First-principles data

| Compound | Space group | System | Theory | Remark | Result |
|---|---|---|---|---|---|
| gas-phase dissociative electron attachment e⁻ + IrCp(NCMe) → Ir(NCMe)⁻ (as loosely held pieces) + Cp | - | NCMe: acetonitrile | r2SCAN-D4//ωB97X-D3(BJ) | not checked against measurements | thermochemical threshold energy at 0 K 2.86 eV |
| SiO2(101) surface in the α-cristobalite phase with a silanol number of 4.9 OH/nm² (single silanols) | - | etch step (*O)2Si(OH)2 + H2O(g) → (*O)Si(OH)3 + *OH (H2O breaking the Si-O back bond, with a neighbouring group of the surface as the proton's relay; once the site has reacted with 1 H2O), 1.63 nm² cell | transition-state theory on HSE06-D3(BJ)//r2SCAN+rVV10 with a CCSD(T) cluster correction | r2SCAN+rVV10 missed its lab check on barriers; a higher saddle may lie on the way | log10 of the rate of crossing the barrier in s⁻¹ (from the gas at 1 Torr, per free site, 25 °C) -23.9; log10 of the rate of crossing the barrier in s⁻¹ (from the gas at 1 Torr, per free site, 250 °C) -13.2; log10 of the rate of crossing the barrier in s⁻¹ (from the gas at 1 Torr, per free site, 600 °C) -7.5; log10 of the rate constant of crossing the barrier in s⁻¹ (from the adsorbed state, 25 °C) -23.3; log10 of the rate constant of crossing the barrier in s⁻¹ (from the adsorbed state, 250 °C) -8.5; log10 of the rate constant of crossing the barrier in s⁻¹ (from the adsorbed state, 600 °C) -0.6 |
| dissociative electron attachment to gas-phase ReO3H yielding ReO3⁻ + H | - | - | CCSD(T)//ωB97X-D3(BJ) | not checked against measurements; some of this molecule's thresholds have a large triples correction | thermochemical threshold energy at 0 K -0.03 eV |
| adsorbed CH2COH on Ir(111) | - | - | rev-vdW-DF2 | - | shortest bond from adsorbate C to surface Ir 1.93 Å; C-H bond length within the adsorbate 1.10 Å; C-C bond length within the adsorbate 1.48 Å; C-O bond length within the adsorbate 1.32 Å; O-H bond length within the adsorbate 0.98 Å |
| Ge (Fd-3m) with B on 0.781% of the Ge sites (3.4×10²⁰ cm⁻³) | - | periodic array of neutral dopants, at the undoped r2SCAN lattice, no spin-orbit coupling, conduction band edge taken at L | r²SCAN | not checked against measurements | Fermi level below the valence band edge 0.212 eV; Fermi level below the conduction band edge 0.645 eV |
| hydroxylated monoclinic HfO2(-111), with 2.3 terminal OH and 2.3 bridging OH per nm² | - | band of the O-H stretch of hydrogen-bonded OH bonded to two Hf (one mode per cell) at the reacting site before the step O-H* + SiMe2(NMe2)2 → O-SiMe2(NMe2)* + HNMe2, 1.3 nm² cell | r2SCAN+rVV10 | - | mean length of the stretching bonds 0.997 Å; Cartesian force constant between the bond's two atoms (along the bond) 34.0 eV/Å²; hydrogen-bond length from H to O 1.73 Å |
| amorphous InGaZnO4 (cooled at 270 K/ps) | - | O atom (bonded to 2 In and 1 Zn; 3.69 Å from the defect) at an O vacancy (charge 0; the missing O was bonded to 2 In and 1 Ga; nearest metals In at 1.0 Å, In at 2.2 Å, Ga at 2.9 Å, Ga at 3.4 Å and Zn at 3.7 Å) | r²SCAN | such values missed their lab check; a learned potential made the glass; the structure isn't a minimum in HSE06 | quadrupole coupling C_Q of ¹⁷O 5.57 MHz; field-gradient asymmetry η 0.62 |
| trigonal tantalum hemicarbide (Ta2C) | P-3m1 | bound H–vacancy pair, with the vacancy on the Ta site,, H next to 3 Ta, including the vacancy's formation, H taken from H2 gas, removed Ta referred to the pure element | r2SCAN+rVV10 on rescaled r2SCAN geometries | not checked against measurements | solution energy (without zero-point energy) 4.44 eV; solution energy (with zero-point energy from r2SCAN) 4.51 eV |
| FE PbTiO3 (tetragonal, P4mm, (001) orientation) contacted on both sides by VN(001) electrodes shorted together | - | 17 cation planes thick, ending in PbO, rock-salt VN strained to fit the film, abrupt single-domain model, planes counted from the interface that the polarization points away from | r2SCAN+rVV10 | not checked against measurements; the electrode is strained by up to 5.3% | out-of-plane polar cation-anion offset in cation plane 1 0.66 Å; out-of-plane polar cation-anion offset in cation plane 2 0.41 Å; out-of-plane polar cation-anion offset in cation plane 3 0.53 Å; out-of-plane polar cation-anion offset in cation plane 4 0.37 Å; out-of-plane polar cation-anion offset in cation plane 5 0.50 Å; out-of-plane polar cation-anion offset in cation plane 6 0.36 Å |
| *CHCHO + *O → *CHCO + *OH on W(110) | - | - | r2SCAN+rVV10//rev-vdW-DF2 | the same calculation in rev-vdW-DF2 missed its lab check | activation barrier from the separately adsorbed reactants 2.23 eV |
| cubic niobium nitride (NbN) | Fm-3m | in tension along [110], other stresses relaxed | r²SCAN | not checked against measurements; in r2SCAN the structure is unstable, or nearly so, even before it's strained; earlier instabilities weren't tested | engineering tensile strain at the peak stress 6.6 % |
| cod adsorbed on Rh(111) | - | cod: 1,5-cyclooctadiene | detailed balance with unit sticking on r2SCAN+rVV10//rev-vdW-DF2 | the same calculation in rev-vdW-DF2 missed its lab check on binding energies; the slab's lower magnetic state isn't used | log10 of the desorption rate constant in s⁻¹ (200 °C) -9.0; log10 of the desorption rate constant in s⁻¹ (300 °C) -4.1; log10 of the desorption rate constant in s⁻¹ (400 °C) -0.8 |
| the reaction CCC* → C2* + C* on Al-terminated θ-CuAl2(001) | - | - | r2SCAN+rVV10//rev-vdW-DF2 | not checked against measurements; the surface itself rearranges | reaction energy (each species adsorbed separately) 0.17 eV |
| adsorbed SiI4 on clean CoSi2(111) with a Si–Co–Si triple layer as the outermost layer | - | coverage 0.91 per nm², intact | r2SCAN+rVV10 | at best metastable, as a reacted form is lower in r2SCAN+rVV10 | shortest bond from adsorbate I to surface Co 2.71 Å; shortest bond from adsorbate I to surface Si 2.71 Å; shortest bond from adsorbate Si to surface Si 2.43 Å; largest change in I-Si bond length on adsorption 0.372 Å |
| polar orthorhombic (Pca21) HfO2 with Al on 12.5% of the cation sites and compensating vacancies on 3.12% of the O sites, with the dopants filling adjacent cation planes in turn, normal to the polar phase's c axis | - | stress-free, Hf28Al4O62 cell | HSE | not checked against measurements; uncertain, as one strain is very soft | Hill bulk modulus 158 GPa; Hill shear modulus 66 GPa |
| Al(CH3)3 on a clean InP(110) slab | - | coverage 0.68 per nm², intact | HSE06-D3//r2SCAN+rVV10 | the same calculation in r2SCAN+rVV10 missed its lab check; counts from the monomer, though the vapour can be largely dimers | adsorption energy (negative if bound) -1.58 eV |
| clean NiAl (110) facet | - | HfCl4 adsorbed on a full inhibitor layer of aniline (bound by aniline → C6H6N* + ½ H2; 4.3 per nm²), less one molecule per cell,, 0.92 nm² cell | r2SCAN+rVV10 | not checked against measurements | molecular adsorption energy (negative if bound) -0.64 eV |
| H + K system (two neutral atoms in free space) | - | lowest electronic state found, head-on collision, by centre-of-mass energy | scalar-relativistic CCSD(T) | not checked against measurements; less sure, as one determinant describes the pair poorly | distance of closest approach (at 300 eV) 0.2659 Å |
| SiCl adlayer on the Si-terminated HfSi(210) surface (b < c < a) | - | 1.07 nm² cell | optB88-vdW//rev-vdW-DF2 | not checked against measurements; lies above a mixture of thinner and denser layers in rev-vdW-DF2 | mean formation energy per adsorbate (5.6 per nm², against SiH4(g), HCl(g) and H2(g)) -1.26 eV |
| the gas-phase reaction TaF2(OH)3 → TaF(OH)3 + F | - | - | ωB97M-V//PBE0-D3(BJ) | - | bond dissociation enthalpy at 298 K 590.2 kJ/mol; Gibbs energy of reaction at 298 K and 1 bar 540 kJ/mol; Gibbs energy of reaction at 500 K and 1 bar 506 kJ/mol; Gibbs energy of reaction at 700 K and 1 bar 471 kJ/mol |
| otherwise hydrogen-covered silicon (110) face | - | band of the Si-H stretch of SiH3 bonded to Si (one mode per cell) at the reacting site before the step SiH3* → SiH* + H2(g) (at two bonded surface atoms (Si-SiH3 and Si-H)), 1.3 nm² cell | GGA-PBEsol | not checked against measurements | infrared intensity (per cell, field normal to the surface) 0.0 km/mol |
| the reaction CH3C(C)CHC(CH3)CHO* → CH3C(C)CHC(CH3)CO* + H* on Ru(0001) | - | - | harmonic transition-state theory on optB88-vdW//rev-vdW-DF2 | the same calculation in rev-vdW-DF2 missed its lab check on barriers | log10 of the forward rate constant in s⁻¹ (200 °C) 11.8; log10 of the forward rate constant in s⁻¹ (300 °C) 12.0; log10 of the forward rate constant in s⁻¹ (400 °C) 12.2; log10 of the backward rate constant in s⁻¹ (300 °C, per site at unit coverages) 5.8 |
| amorphous In-Ga-Zn oxide (In:Ga:Zn = 3:1:1) | - | O atom (bonded to 3 In and 1 Zn; 3.99 Å from the defect) at interstitial H (charge +1; as a hydroxyl; nearest metals In at 2.6 Å, In at 2.6 Å, In at 2.8 Å, In at 2.9 Å and In at 3.1 Å) | r²SCAN | not checked against measurements; a learned potential made the glass; without the cell's charged background, about 0.2 eV higher per unit of positive charge; with the core hole its sign may differ | initial-state O 1s binding-energy shift (relative to its element's mean in the defect-free film) 0.26 eV; initial-state O 1s binding-energy shift (relative to the same atom without the defect) 0.10 eV |
| Al4Ca | I4/mmm | antisite disorder, long-range order parameter 0.75, where 1 is ordered and 0 random | r2SCAN on PBEsol geometries | the lattice partly rebuilt itself on relaxing; a cell changed shape, which a film might not allow | rough share of the projected density of states at the Fermi level (on Ca) 30 %; rough share of the projected density of states at the Fermi level (on Al) 70 % |
| the gas-phase dissociative electron attachment e⁻ + MnCl(CO)4 → MnCl(CO)3⁻ + CO | - | - | B2GP-PLYP-D3(BJ)//ωB97X-D3(BJ) | not checked against measurements; the double hybrid and the other functionals disagree; spin-contaminated | thermochemical threshold energy at 0 K -0.17 eV |
| gas-phase reaction SbH2(NHMe) → SbH + MeNH2 | - | - | PBE0-D3(BJ) | not checked against measurements | reaction enthalpy at 298 K 74.8 kJ/mol; reaction entropy at 298 K and 1 bar 135 J/(mol K) |
| gas-phase dissociation AlHEt2 → AlHEt + C2H5 | - | - | B2GP-PLYP-D3(BJ)//ωB97X-D3(BJ) | not checked against measurements | bond dissociation energy at 0 K 3.17 eV |
| TiF4 on the mixed nitrogen/titanium-terminated TiN (100) surface | - | - | detailed balance with unit sticking on optB88-vdW//rev-vdW-DF2 | the same calculation in rev-vdW-DF2 missed its lab check on binding energies | log10 of the desorption rate constant in s⁻¹ (200 °C) -16.1; log10 of the desorption rate constant in s⁻¹ (300 °C) -10.2; log10 of the desorption rate constant in s⁻¹ (400 °C) -6.1 |
| gas-phase dissociative electron attachment e⁻ + IrCp(CO)(PMe3) → IrCp(PMe3)⁻ + CO | - | - | ωB97M-V//ωB97X-D3(BJ) | not checked against measurements | thermochemical threshold energy at 0 K 2.32 eV |
| AlMe3 adsorbed on β-Si3N4(0001) with 6.0 NH2 and 6.0 NH per nm² | - | coverage 0.67 per nm², intact | r2SCAN+rVV10 | - | net Bader charge on the adsorbate -0.02 e; vacuum level shift on adsorption 1.02 eV |
| the gas-phase dissociation TaCl2(NH2) → TaCl(NH2) + Cl | - | - | ωB97M-V//ωB97X-D3(BJ) | not checked against measurements; a ground state's spin is unsure; spin-contaminated | bond dissociation energy at 0 K 4.89 eV |
| monoclinic ZrO2(-111), hydroxylated (4.5 bridging OH per nm²) | - | reaction O-H* + Ru(tmm)(CO)3 → O-Ru(CO)3(tmm·H)* (Ru(tmm)(CO)3 = tricarbonyl(trimethylenemethane)ruthenium) at a full inhibitor layer of butanethiol (bound by BuSH + OH* → C4H9S* + H2O; 3.0 per nm²), less one molecule per cell,, 1.33 nm² cell | HSE06-D3(BJ)//r2SCAN+rVV10 | not checked against measurements; an unconfirmed saddle | transition-state energy (relative to the separated reactants) 0.59 eV; activation barrier (from the adsorbed state) 1.64 eV; shift of the transition-state energy by the inhibitor (inhibited less uninhibited surface, each at its best site) 0.41 eV |